DFT results

| Crystal | Symmetry | Case | Theory | Remark | Result |
|---|---|---|---|---|---|
| bare β-Ga2O3(010) | - | surface Ga atom (bonded to 5 O, and to F of the adsorbate; 1.6 Å below the adsorbate-free surface's top heavy atom) beside reacted NF3 (split into NO (with O from the slab, with no bond to the surface) and 3 × F (on Ga)), coverage 0.73 per nm² | r2SCAN ΔSCF on r2SCAN+rVV10 geometries | its lab check passed, but had no case like this; the surface is metastable, as it has a lower form; other products may be lower | core-level Ga 2p3/2 binding-energy shift (relative to the substrate's own line) 0.53 eV; initial-state part of the Ga 2p3/2 shift (relative to the substrate's own line) 0.37 eV; final-state (screening) part of the Ga 2p3/2 shift (relative to the substrate's own line) 0.16 eV |
| (CH3)3CNH2 adsorbed on NH-precovered Ru(0001) with 7.9 NH per nm² | - | 1.02 nm² cell | optB88-vdW//rev-vdW-DF2 | the same calculation in rev-vdW-DF2 missed its lab check on clean surfaces; the layer rearranges into a higher form than its reference, and a lower one may exist | adsorption energy (negative if bound) -0.85 eV; change in adsorption energy from the clean surface (positive if weaker) 0.64 eV |
| orthorhombic zirconium disilicide (ZrSi2) | Cmcm | Os_Zr defect | r2SCAN meta-GGA | - | Bader charge of Os -1.60 e; magnetic moment of Os 0 μB; relaxation volume -4.3 Å³; shortest Os-Si distance 2.39 Å |
| Si₂Ge-back-bonded Ge dangling bond near the interface of SiO2 with strain-free Si0.5Ge0.5(001) | - | 0.9 Å into the Si0.5Ge0.5 from interface 1, total charge 0, reaction: Ge• + HCl → Ge-Cl + H | RPBE | one path at one site in one model; the released atom ends up bonded, not free; an end point may not be fully relaxed; the path dips below its start; the path dips below its end; the products have a lower arrangement; not checked against measurements | reaction energy (final less initial state) -0.18 eV |
| SiH2I2* → SiH2I* + I* on the Si-terminated NiSi2(111) surface with 1.7 PF3/nm² preadsorbed | - | 1.15 nm² cell | r2SCAN+rVV10//rev-vdW-DF2 | the same calculation in rev-vdW-DF2 missed its lab check on clean surfaces' barriers; only an estimate, as no saddle converged; it binds differently on the clean surface | energy of the transition state less that on the clean surface, both relative to the gas -0.14 eV |
| rs-Al0.75Sc0.25N with 8.33 cation% Zn and 8.33 cation% Hf | - | stress-free, one quasi-random Al28Sc12Hf4Zn4N48 cell | HSE06 on r2SCAN+rVV10 geometries | not checked against measurements | highest filled level relative to the wurtzite phase's (aligned at the anions) 1.00 eV; lowest empty level relative to the wurtzite phase's (aligned at the anions) -0.55 eV |
| alpha-quartz germanium dioxide | - | (Y_Ge–F_O) defect complex, charge +1, spin 1/2, about C1 symmetry, nucleus: Ge with 4 O at 1.73 to 1.74 Å, 4.41 Å from the atom with the most spin | r2SCAN on HSE06 geometries | - | quadrupole coupling eQVzz/h of ⁷³Ge 6.53 MHz; net spin on the atom (in its Voronoi cell) 0.000 electrons |
| HfSiO4 | I41/amd | B on Si's site next to Y on Hf's site, charge 0, Cs symmetry | RPBE at r2SCAN's lattice | - | mean distance from B to 2 O neighbours (for the defect's B) 1.384 Å |
| a-SiOC (9 at.% C, H-free, Si42C10O64 supercell) | - | reaction Si-O + CH3OH → Si-OCH3 + H-O of one molecule with one Si-O bond, at one 1.67 Å bond picked for a low transition state, with the attacked Si bonded to 4 O, and the leaving O to 2 Si at an angle of 133° to the bond, with the molecule beside it, before it reacts | r2SCAN+rVV10 | the glass is a bond-switching model; other bonds change too | Bader charge of the attacked Si 3.26 e; Bader charge of the leaving O -1.62 e; Bader charge of the molecule's O -1.24 e; Bader charge of the transferred H 0.65 e |
| reaction Al(CH3)3* → Al(CH3)2* + CH3* on Al-terminated RuAl(100) precovered with 3.1 (Cp) per nm² | - | 1.61 nm² cell | optB88-vdW//rev-vdW-DF2 | this method puts whole depositions too far uphill; an adsorbed state may be short-lived | reaction energy (each species adsorbed separately) 0.18 eV |
| a-InGaO (In:Ga = 1:5) | - | Ga atom (with a share of the trapped electrons; neighbours O at 1.90, 2.07 and 2.23 Å; nearest metal Ga at 2.99 Å; 1.5 Å from the defect) at an O vacancy (charge 0; the missing O was bonded to 3 Ga; nearest metals Ga at 1.5 Å, Ga at 2.0 Å, Ga at 2.1 Å, In at 3.5 Å and Ga at 3.7 Å) | r2SCAN meta-GGA | not checked against measurements; a learned potential made the glass; with the core hole its sign may differ | initial-state Ga 1s binding-energy shift (relative to its element's mean in the defect-free film) -0.06 eV; initial-state Ga 1s binding-energy shift (relative to the same atom without the defect) -0.36 eV |
| (2×2)-O/Ir(111) (¼ ML, fcc hollow) after adsorption of 15.7 F per nm² | - | reaction F(g) → F(surface), 1.02 nm² cell | RPBE//r2SCAN+rVV10 | r2SCAN+rVV10 missed its lab check; a rebuilt layer, which a real surface needn't reach | mean reaction energy (from zero up to this coverage) -2.73 eV |
| wurtzite GaN | P63mc | Fe on Ga's site next to Sn on Ga's site, charge 0, spin 2, about Cs symmetry, nucleus: Ga with 4 N at 1.91 to 1.98 Å, 3.27 Å from the atom with the most spin, mean of 2 alike | HSE06 hybrid DFT | the isotropic part lacks core polarization | principal ⁶⁹Ga hyperfine value (smallest in size) 6.28 MHz; principal ⁶⁹Ga hyperfine value (middle in size) 7.13 MHz; principal ⁶⁹Ga hyperfine value (largest in size) 8.56 MHz |
| orthorhombic germanium selenide | - | Bi_Ge defect | HSE06 hybrid DFT | this method missed its lab check | highest stable charge 1 e; lowest stable charge -1 e |
| anatase titanium dioxide | - | Sc_Ti defect | HSE06 hybrid DFT | a further charge may be stable; not checked against measurements | highest stable charge 1 e |
| amorphous La2Hf2O7 | - | reaction Hf-O + H2 → Hf-H + H-O of one molecule with one Hf-O bond, at one 2.15 Å bond picked for a low transition state and for a low product, with the attacked Hf bonded to 6 O, and the leaving O to 2 Hf and 2 La at angles of 90°, 123° and 126° to the bond | rev-vdW-DF2 on r2SCAN+rVV10 geometries | not checked against measurements; a learned potential made the glass; other bonds change too; the search is unsure in glasses with a metal; the energy may include a settling of the glass | energy of the molecule beside the bond before it reacts (relative to the free gas and the empty glass) 0.51 eV |